formula; symmetry; theory; a-axis length [Å]; lattice parameter c [Å]; D_calc [g/cm^3]; mean NN distance [Å]; smallest first-neighbour distance of antimony [Å]; distance from antimony to the furthest atom in its first coordination sphere [Å]
ordered In0.75Ga0.25Sb; I-42m, No. 121; r2SCAN; 6.454; 25.76; 5.579; 2.738; 2.680; 2.841